Simulation summary

1. CsYHgBr6 (space group No. 149), 2 GPa: HISS theoretical lowest direct band-gap energy E_dir 3.538 eV
2. BiAsTe (space group C2/m), at 1 GPa: rMGGAC theoretical energy gap 0.00 eV
3. ZrSc2Pt3Pd3In3 (space group No. 44), +2% (100) biaxial strain, out-of-plane dimension fixed: HISS electronic DOS in a window of about ±0.4 eV centered on the Fermi energy 0.388 states/eV per atom, E_strained − E_unstrained 14.18 meV atom⁻¹, average in-plane stress (tensile positive) 6.128 GPa
4. PtSeTe (space group No. 164): HSE06 electronic DOS in a window of about ±0.2 eV centered on the Fermi energy 0.338 states/eV per atom